First-principles data

RPBE ΔSCF on r2SCAN+rVV10 geometries predicts that a surface Mo atom (bonded to 10 Mo, and to C of the adsorbate; level with the adsorbate-free surface's top heavy atom; one of 2 alike) beside intact adsorbed NiCp2 on Mo(110) (clean surface) (surface coverage 0.89 nm⁻²) (remark: its lab check passed, but had no case like this; partly dissociated, with a bond stretched by over 18%; at best metastable, as a reacted form is lower) has a core-level Mo 3d5/2 binding energy (from the Fermi level, calibrated to one measured line) of 227.71 eV and a core-level Mo 3d5/2 binding-energy shift (relative to the substrate's own line) of -0.19 eV.